With RPBE, we obtain for NbCr2Ga [Ama2] (remark: doubtful: it includes the strain energy of another functional's geometry) a ΔE_mix vs. Pm-3n Cr3Ga and Pm-3n Nb3Ga of 57.93 meV/atom.